DFT results

crystal  space group  system  theory  remark  result
α-Al2O3  -  Zr substituting for Al, overall spin moment 0 μB when the defect charge is +1, 1 μB when it is 0  HISS  such values missed their lab check  reorganisation energy λ for q = +1, starting at the q = 0 equilibrium geometry 1.23 eV; S (q = +1, from the q = 0 geometry) 15; effective phonon energy at charge +1, +1/0 configuration coordinate 76 meV; reorganisation energy λ for q = 0, starting at the q = +1 equilibrium geometry 1.24 eV; S (q = 0, from the q = +1 geometry) 15; effective phonon energy at charge 0, +1/0 configuration coordinate 74 meV
monoclinic HfO2  #14  W substituting for Hf adjacent to a H interstitial defect, total spin moment of 1 μB in the +2 charge state and 2 μB in the +1 charge state, with a metastable structure in the +1 charge state  HSE06  the pair isn't bound at some charges; such values missed their lab check  reorganisation energy λ for q = +2, starting at the q = +1 equilibrium geometry 0.97 eV; S (q = +2, from the q = +1 geometry) 18; effective phonon energy at charge +2, +2/+1 configuration coordinate 46 meV; reorganisation energy λ for q = +1, starting at the q = +2 equilibrium geometry 0.99 eV; S (q = +1, from the q = +2 geometry) 19; effective phonon energy at charge +1, +2/+1 configuration coordinate 45 meV
ordered Hf0.5Zr0.5O2  #7  O self-interstitial, overall spin moment 1 μB when the defect charge is +1, 0 μB when it is 0  r²SCAN  one charge is never the lowest (negative U); from an extrapolated curve; such values missed their lab check  reorganisation energy λ for q = +1, starting at the q = 0 equilibrium geometry 0.73 eV; S (q = +1, from the q = 0 geometry) 20
monoclinic Ga2O3  -  F substituting for O adjacent to a Ga monovacancy, Ga site: 4-fold O coordination, mean distance 1.84 Å, O site: 3-fold Ga coordination, mean distance 1.91 Å, net moment 3 μB (q = +1) and 2 μB (q = 0), metastable geometry for q = 0  HSE06  the spin is unsure; such values missed their lab check  reorganisation energy λ for q = +1, starting at the q = 0 equilibrium geometry 1.20 eV; S (q = +1, from the q = 0 geometry) 29; effective phonon energy at charge +1, +1/0 configuration coordinate 36 meV; reorganisation energy λ for q = 0, starting at the q = +1 equilibrium geometry 1.32 eV; S (q = 0, from the q = +1 geometry) 29; effective phonon energy at charge 0, +1/0 configuration coordinate 40 meV
diamond cubic Si  Fd-3m  Se on Si's site next to Te on Si's site, net spin 1 μB at charge +1 and 0 μB at charge 0  r²SCAN  depends on the cell's size; such values missed their lab check  reorganisation energy λ for q = +1, starting at the q = 0 equilibrium geometry 0.01 eV; S (q = +1, from the q = 0 geometry) 0.82; effective phonon energy at charge +1, +1/0 configuration coordinate 14 meV; reorganisation energy λ for q = 0, starting at the q = +1 equilibrium geometry 0.01 eV; S (q = 0, from the q = +1 geometry) 0.81; effective phonon energy at charge 0, +1/0 configuration coordinate 14 meV
alpha-quartz SiO2  #154  P substituting for Si adjacent to a H interstitial defect, overall spin moment 0 μB when the defect charge is +2, 1 μB when it is +1  HISS  it has rearranged away from the named sites; one charge is never the lowest (negative U); the pair isn't bound at some charges; such values missed their lab check  reorganisation energy λ for q = +2, starting at the q = +1 equilibrium geometry 5.05 eV
β-Si3N4  -  C substituting for N adjacent to a H interstitial defect, N sublattice position coordinated by 3 Si atoms, mean separation 1.74 Å, total spin magnetization 1 μB (charge state -1), 0 μB (charge state -2), metastable state of the -2 defect  DD-r²SCAN  one charge is never the lowest (negative U); the pair isn't bound at some charges; such values missed their lab check  reorganisation energy λ for q = -1, starting at the q = -2 equilibrium geometry 2.02 eV; S (q = -1, from the q = -2 geometry) 40; effective phonon energy at charge -1, -1/-2 configuration coordinate 47 meV; reorganisation energy λ for q = -2, starting at the q = -1 equilibrium geometry 1.52 eV; S (q = -2, from the q = -1 geometry) 27; effective phonon energy at charge -2, -1/-2 configuration coordinate 53 meV
w-AlN  -  Pd substituting for Al, overall spin moment 2 μB when the defect charge is +1, 3 μB when it is 0  HSE06  such values missed their lab check  reorganisation energy λ for q = +1, starting at the q = 0 equilibrium geometry 0.63 eV; S (q = +1, from the q = 0 geometry) 15; effective phonon energy at charge +1, +1/0 configuration coordinate 33 meV; reorganisation energy λ for q = 0, starting at the q = +1 equilibrium geometry 0.70 eV; S (q = 0, from the q = +1 geometry) 16; effective phonon energy at charge 0, +1/0 configuration coordinate 34 meV
hexagonal La2O3  -  Ti substituting for La, overall spin moment 0 μB when the defect charge is +1, 1 μB when it is 0  DD-r²SCAN  such values missed their lab check  reorganisation energy λ for q = +1, starting at the q = 0 equilibrium geometry 1.53 eV; S (q = +1, from the q = 0 geometry) 35; effective phonon energy at charge +1, +1/0 configuration coordinate 41 meV; reorganisation energy λ for q = 0, starting at the q = +1 equilibrium geometry 1.48 eV; S (q = 0, from the q = +1 geometry) 37; effective phonon energy at charge 0, +1/0 configuration coordinate 36 meV
wurtzite GaN  -  Mn substituting for Ga adjacent to a N monovacancy, overall spin moment 4 μB when the defect charge is +3, 3 μB when it is +2  HISS  a lower electronic state was found; such values missed their lab check  reorganisation energy λ for q = +3, starting at the q = +2 equilibrium geometry 0.87 eV; S (q = +3, from the q = +2 geometry) 36; effective phonon energy at charge +3, +3/+2 configuration coordinate 21 meV; reorganisation energy λ for q = +2, starting at the q = +3 equilibrium geometry 0.85 eV; S (q = +2, from the q = +3 geometry) 33; effective phonon energy at charge +2, +3/+2 configuration coordinate 22 meV
monoclinic ZrO2  P21/c  Ni on Zr's site, net spin 2 μB at charge -2 and 1 μB at charge -3  DD-r²SCAN  such values missed their lab check  reorganisation energy λ for q = -2, starting at the q = -3 equilibrium geometry 1.57 eV
cubic BAs  -  Sb substituting for B, overall spin moment 1 μB when the defect charge is +1, 0 μB when it is 0  HISS  such values missed their lab check  reorganisation energy λ for q = +1, starting at the q = 0 equilibrium geometry 0.30 eV; S (q = +1, from the q = 0 geometry) 28; effective phonon energy at charge +1, +1/0 configuration coordinate 11 meV; reorganisation energy λ for q = 0, starting at the q = +1 equilibrium geometry 0.18 eV; S (q = 0, from the q = +1 geometry) 13; effective phonon energy at charge 0, +1/0 configuration coordinate 14 meV
4H-SiC  #186  Y substituting for Si, at the k site of Si, total magnetic moment 1 μ_B for q = 0 and 0 μ_B for q = -1  HISS  such values missed their lab check  reorganisation energy λ for q = 0, starting at the q = -1 equilibrium geometry 0.52 eV; S (q = 0, from the q = -1 geometry) 12; effective phonon energy at charge 0, 0/-1 configuration coordinate 39 meV; reorganisation energy λ for q = -1, starting at the q = 0 equilibrium geometry 0.54 eV; S (q = -1, from the q = 0 geometry) 12; effective phonon energy at charge -1, 0/-1 configuration coordinate 40 meV
anatase (TiO2)  -  N substituting for O, total spin moment of 1 μB in the +6 charge state and 0 μB in the +5 charge state, with a metastable structure in the +6 charge state  HSE06  it has rearranged away from the named sites; one charge is never the lowest (negative U); an unsure charge correction; from an extrapolated curve; such values missed their lab check  reorganisation energy λ for q = +5, starting at the q = +6 equilibrium geometry 1.42 eV; S (q = +5, from the q = +6 geometry) 27
tetragonal GeO2  -  Ni substituting for Ge, overall spin moment 1 μB when the defect charge is -1, 2 μB when it is -2  HSE06  such values missed their lab check  reorganisation energy λ for q = -1, starting at the q = -2 equilibrium geometry 1.04 eV; S (q = -1, from the q = -2 geometry) 14; effective phonon energy at charge -1, -1/-2 configuration coordinate 68 meV; reorganisation energy λ for q = -2, starting at the q = -1 equilibrium geometry 1.10 eV; S (q = -2, from the q = -1 geometry) 15; effective phonon energy at charge -2, -1/-2 configuration coordinate 66 meV
zinc-blende GaAs  F-43m  Ga on As's site next to interstitial H, net spin 1 μB at charge 0 and 0 μB at charge -1  DD-r²SCAN  such values missed their lab check  reorganisation energy λ for q = 0, starting at the q = -1 equilibrium geometry 0.17 eV; S (q = 0, from the q = -1 geometry) 9.9; effective phonon energy at charge 0, 0/-1 configuration coordinate 16 meV; reorganisation energy λ for q = -1, starting at the q = 0 equilibrium geometry 0.24 eV; S (q = -1, from the q = 0 geometry) 12; effective phonon energy at charge -1, 0/-1 configuration coordinate 20 meV